Computed values

HSE06 predicts that the Mn–Mg complex (Mn_{Ga}–Mg_{Ga}) in wurtzite gallium(III) nitride (charge +1, spin 1, about Cs symmetry, nucleus: Ga with 4 N at 1.89 to 2.06 Å, 3.24 Å from the atom with the most spin, mean of 2 alike) (remark: the isotropic part lacks core polarization) has a ⁶⁹Ga isotropic hyperfine coupling of 25.0 MHz and an axial hyperfine coupling constant b of ⁶⁹Ga (with A∥ = a + 2b) of 1.63 MHz.